Simulation summary

## InCuNiPd in Pmmm
DFT-LDA results
transverse speed of sound in a polycrystal: 2.570 km/s
elastic Debye temperature: 360.9 K